Simulation summary

Q: What does optB88-vdW give for In2Ti2O7 in C2/m (-3% biaxial strain in the (001) plane)?
A: The energy difference ΔE with respect to the unstrained lattice is 15.54 meV/atom and the mean in-plane normal stress in the tension-positive convention is -6.020 GPa.

Q: What does GFN1-xTB (tight binding) give for C<sub>2</sub>GeSi<sub>9</sub> in P3m1?
A: The minimum optical phonon frequency ω<sub>min</sub> at the Γ point (imaginary modes negative) is 55.08 1/cm.